Calculated properties

PBEsol run on LuLaTe6, isolated sheet, +0.75% biaxial strain in its plane (remark: doubtful) finished: work function φ = 5.1 eV
PBE run on HfSnSe2S2, isolated sheet, +1.6% uniaxial strain in its plane, at right angles to a shortest lattice vector, other dimensions held (remark: doubtful) finished: work function φ = 6.0 eV
PBEsol run on molybdenum diselenide (MoSe2), isolated sheet, +3% biaxial strain in its plane finished: work function φ = 5.3 eV
r²SCAN run on HfSnSe2Te2, sheet, -3% biaxial strain in its plane (remark: doubtful) finished: work function φ = 5.3 eV
rSCAN run on Sn2SiTe4Se2, sheet finished: work function φ = 5.3 eV
vdW-DF-cx run on Fe2SbCl, isolated sheet (remark: doubtful) finished: work function φ = 5.0 eV
r²SCAN run on iron(II) selenide (FeSe), isolated sheet (remark: doubtful) finished: work function φ = 4.5 eV
PBEsol run on SrZrTe6, sheet, -0.75% biaxial strain in its plane (remark: doubtful) finished: work function φ = 4.3 eV